Calculated properties

Formula; Symmetry; Method; Remark; Result
trigonal NpLiRbCl₆; No. 163; HSE06 hybrid DFT; -; computed smallest valence-to-conduction band separation at the same k-point 3.73 eV
monoclinic W₂SmTlO₈; No. 15; GW (G0W0@r²SCAN); 4f levels left out; "computed smallest valence-to-conduction band separation at the same k-point 5.37 eV; quasi-particle pole strength at the valence band top 0.79; Z_CBM 0.80; computed band gap in the presence of spin-orbit coupling 5.20 eV; computed direct gap Eg,dir with spin-orbit coupling included 5.30 eV"
CaAl2SiO6; Cc; HSE06 hybrid DFT; -; "computed smallest valence-to-conduction band separation at the same k-point 6.74 eV; computed band gap in the presence of spin-orbit coupling 6.65 eV"
rhombohedral YAgS₂O₈; No. 148; HSE06 hybrid DFT; -; "computed smallest valence-to-conduction band separation at the same k-point 5.81 eV; computed band gap in the presence of spin-orbit coupling 5.61 eV; computed direct gap Eg,dir with spin-orbit coupling included 5.67 eV"
monoclinic Nb₂OF₈; No. 13; HSE06 hybrid DFT; -; "computed smallest valence-to-conduction band separation at the same k-point 6.39 eV; computed band gap in the presence of spin-orbit coupling 6.38 eV"
rhombohedral ScNiF₆; No. 148; HSE06 hybrid DFT; -; computed smallest valence-to-conduction band separation at the same k-point 3.66 eV
cubic TlNa₆Cl₈; No. 225; HSE06 hybrid DFT; -; "computed smallest valence-to-conduction band separation at the same k-point 1.02 eV; computed band gap in the presence of spin-orbit coupling 0.70 eV"
orthorhombic UO₂I; No. 63; HSE06 hybrid DFT; -; computed smallest valence-to-conduction band separation at the same k-point 1.78 eV
trigonal Re₂PbO₈; No. 157; HSE06 hybrid DFT; -; "computed smallest valence-to-conduction band separation at the same k-point 5.05 eV; computed band gap in the presence of spin-orbit coupling 4.76 eV; computed direct gap Eg,dir with spin-orbit coupling included 4.76 eV"
tetragonal Ag₂Cs₃I₂Br₃; No. 139; HSE06 hybrid DFT; -; "computed smallest valence-to-conduction band separation at the same k-point 3.28 eV; computed band gap in the presence of spin-orbit coupling 2.05 eV; computed direct gap Eg,dir with spin-orbit coupling included 2.96 eV"
orthorhombic BiBa₃O₃Cl₃; No. 62; HSE06 hybrid DFT; -; "computed smallest valence-to-conduction band separation at the same k-point 5.14 eV; computed band gap in the presence of spin-orbit coupling 4.98 eV; computed direct gap Eg,dir with spin-orbit coupling included 5.00 eV"
tetragonal WNaKO₂F₄; No. 129; r2SCAN meta-GGA; -; "computed smallest valence-to-conduction band separation at the same k-point 2.71 eV; computed band gap in the presence of spin-orbit coupling 2.70 eV"
orthorhombic Yb₂BiO₆As; No. 36; HSE06 hybrid DFT; -; computed smallest valence-to-conduction band separation at the same k-point 0.90 eV
trigonal OsNiPbO₆; No. 149; HSE06 hybrid DFT; -; computed smallest valence-to-conduction band separation at the same k-point 0.61 eV
tetragonal YLaNa₂F₈; No. 119; HSE06 hybrid DFT; -; "computed smallest valence-to-conduction band separation at the same k-point 9.12 eV; computed band gap in the presence of spin-orbit coupling 9.09 eV"
monoclinic TlGeIBr₂; No. 8; r²SCAN+rVV10; -; "computed smallest valence-to-conduction band separation at the same k-point 0.80 eV; computed band gap in the presence of spin-orbit coupling 0.73 eV"
C7H15ClN2O4; P1; HSE06 hybrid DFT; -; "computed smallest valence-to-conduction band separation at the same k-point 6.44 eV; computed band gap in the presence of spin-orbit coupling 6.35 eV"
rhombohedral Ga₂In₃F₉; No. 167; HSE06 hybrid DFT; -; "computed smallest valence-to-conduction band separation at the same k-point 4.33 eV; computed band gap in the presence of spin-orbit coupling 4.21 eV"
orthorhombic NaFeSe₂O₆; No. 62; HSE06 hybrid DFT; -; computed smallest valence-to-conduction band separation at the same k-point 3.40 eV
tetragonal BiSr₂Cs₂Sb; No. 99; HSE06 hybrid DFT; -; "computed smallest valence-to-conduction band separation at the same k-point 1.72 eV; computed band gap in the presence of spin-orbit coupling 1.31 eV; computed direct gap Eg,dir with spin-orbit coupling included 1.31 eV"
FrCuO; Cmcm; HSE06 hybrid DFT; -; "computed smallest valence-to-conduction band separation at the same k-point 1.94 eV; computed band gap in the presence of spin-orbit coupling 1.91 eV; computed direct gap Eg,dir with spin-orbit coupling included 1.94 eV"
RbKHfS3; C2/c; HSE06 hybrid DFT; -; "computed smallest valence-to-conduction band separation at the same k-point 3.40 eV; computed band gap in the presence of spin-orbit coupling 3.16 eV; computed direct gap Eg,dir with spin-orbit coupling included 3.39 eV"
Na2In2TeS3; C2; HSE06 hybrid DFT; -; "computed smallest valence-to-conduction band separation at the same k-point 2.73 eV; computed band gap in the presence of spin-orbit coupling 2.67 eV; computed direct gap Eg,dir with spin-orbit coupling included 2.67 eV"
monoclinic ZrTeSe₂; No. 11; HSE06 hybrid DFT; -; "computed smallest valence-to-conduction band separation at the same k-point 0.50 eV; computed band gap in the presence of spin-orbit coupling 0.29 eV; computed direct gap Eg,dir with spin-orbit coupling included 0.51 eV"